Simulation summary

A neutral vacancy on the Bi sublattice (V_Bi) (6-fold site) in Ba₃Sc₂Bi₄ (C2/m) (27-site supercell) was studied in r2SCAN, where its cell spin magnetic moment equals 3 μB and its maximum site-projected spin moment equals 0.779 μB. A neutral vacancy on the S sublattice (V_S) (site 4 of 4) in Hf₂PtS₄Se₂ (P3m1) (36-site supercell) was studied in LAK (remark: doubtful: the moment doesn't fit the electron count, so bands are partly filled on this k-mesh), where its cell spin magnetic moment equals 1.122 μB and its maximum site-projected spin moment equals 0.134 μB. Within GAM, neutral interstitial N (Nᵢ) in orthorhombic CaF₂ (48-site supercell) is found to have a cell spin magnetic moment of 1 μB and a maximum site-projected spin moment of 0.621 μB. Within PBEsol, neutral interstitial P (Pᵢ) in In₃AlP₂Sb₂ (Cmm2) (32-site supercell) is found to have a cell spin magnetic moment of 0.941 μB and a maximum site-projected spin moment of 0.150 μB. Within PBEsol, a neutral vacancy on the Sr sublattice (V_Sr) in Sr₂CuF₆ (Cmce) (36-site supercell) (remark: doubtful) is found to have a cell spin magnetic moment of 2 μB. A Sn atom occupying a Ge lattice site (Sn_Ge) in Li₂VGeO₅ (P4/nmm) (1 out of 4) was studied in BEEF-vdW, where its cell spin magnetic moment equals 4 μB and its maximum site-projected spin moment equals 0.971 μB. A Co atom occupying a Zn lattice site (Co_Zn) in sphalerite (ZnS) (25% Co doping) was studied in vdW-DF-C09, where its cell spin magnetic moment equals 3 μB and its maximum site-projected spin moment equals 2.322 μB. Within r²SCAN+rVV10, a neutral P antisite on the Si site (P_Si) in CdSiP₂ chalcopyrite (40-site supercell) is found to have a cell spin magnetic moment of 0.926 μB and a maximum site-projected spin moment of 0.108 μB. A Ba atom occupying a Rb lattice site (Ba_Rb) in Rb₂LiCrBr₆ (P3̄m1) (1 out of 6) was studied in r2SCAN, where its cell spin magnetic moment equals 10 μB and its maximum site-projected spin moment equals 3.235 μB. A neutral P-on-Co antisite in BaCo2P2O8 (R-3) (52-atom cell) was studied in r²SCAN+rVV10, where its cell spin magnetic moment equals 20 μB and its maximum site-projected spin moment equals 2.577 μB. A neutral vacancy on the P sublattice (V_P) (site 4 of 6) in InGa₄BP₆ (P1) (24-site supercell) was studied in EV93 (remark: doubtful), where its cell spin magnetic moment equals 0.440 μB and its maximum site-projected spin moment equals 0.054 μB. Within AM05, a Sc atom occupying an Ag lattice site (Sc_Ag) in chalcopyrite AgInSe₂ (I4̄2d) (1 out of 10) (remark: doubtful: the moment doesn't fit the electron count, so bands are partly filled on this k-mesh) is found to have a cell spin magnetic moment of 0.716 μB and a maximum site-projected spin moment of 0.167 μB. Hg substituting for In in wolframite-type InVO4 (P2/c) (1 in 4) was studied in SOGGA11 (remark: doubtful: the moment doesn't fit the electron count, so bands are partly filled on this k-mesh), where its cell spin magnetic moment equals 0.722 μB and its maximum site-projected spin moment equals 0.083 μB. Within PBEsol, a neutral vacancy on the Ca sublattice (V_Ca) in Ca₆GeO₈ (Fm3̄m) (30-site supercell) is found to have a cell spin magnetic moment of 1.999 μB and a maximum site-projected spin moment of 0.298 μB. Within PBEsol, a neutral As vacancy (site 3 of 4) in InAl5P2As4 (P1) (24-atom cell) (remark: doubtful: the moment doesn't fit the electron count, so bands are partly filled on this k-mesh) is found to have a cell spin magnetic moment of 0.667 μB and a maximum site-projected spin moment of 0.071 μB. A neutral vacancy on the Cl sublattice (V_Cl) (2-fold site) in Cd₃AsCl₂Br (Pm) (28-site supercell) was studied in r²SCAN+D4, where its cell spin magnetic moment equals 1 μB and its maximum site-projected spin moment equals 0.147 μB. A Pd atom occupying an Al lattice site (Pd_Al) in rhombohedral perovskite LaAlO₃ (1 out of 8) was studied in BLYP+U, where its cell spin magnetic moment equals 1 μB and its maximum site-projected spin moment equals 0.580 μB. Within r2SCAN, V substituting for Cd in Cd2GeAs4 (Pnma) (1 in 8) is found to have a cell spin magnetic moment of 3 μB and a maximum site-projected spin moment of 2.477 μB. Within PBEsol, a Fe atom occupying an In lattice site (Fe_In) in w-InN (1 out of 18) is found to have a cell spin magnetic moment of 4.927 μB and a maximum site-projected spin moment of 3.646 μB. Within r²SCAN+D3(BJ), a neutral Hg vacancy in HgZn3S3Te (Cm) (32-atom cell) (remark: doubtful: the moment doesn't fit the electron count, so bands are partly filled on this k-mesh) is found to have a cell spin magnetic moment of 0.667 μB and a maximum site-projected spin moment of 0.119 μB. Within MVS, a P atom occupying a Te lattice site (P_Te) (site 2 of 5) in TiPt₄Se₅Te₅ (P3m1) (6.67% P doping) (remark: doubtful) is found to have a cell spin magnetic moment of 0.428 μB. Within MGGAC, Ag substituting for S in S (P3221) (1 in 54) is found to have a cell spin magnetic moment of 1 μB and a maximum site-projected spin moment of 0.175 μB. A neutral S-on-Pb antisite (next to 5 S and 1 Se) in Pb4S3Se (Fmm2) (32-atom cell) was studied in N12 (remark: doubtful: the moment doesn't fit the electron count, so bands are partly filled on this k-mesh), where its cell spin magnetic moment equals 1.777 μB and its maximum site-projected spin moment equals 0.502 μB. Within r²SCAN+rVV10, a Co atom occupying a Ni lattice site (Co_Ni) in Ba₃NiO₄ (R3̄c) (1 out of 4) is found to have a cell spin magnetic moment of 9 μB and a maximum site-projected spin moment of 2.352 μB.